Computed values

| Formula | Symmetry | Functional | Energy of formation [eV per atom] |
|---|---|---|---|
| Eu2Ru3IrAs4 | C222 | DFT-r2SCAN | -0.8 |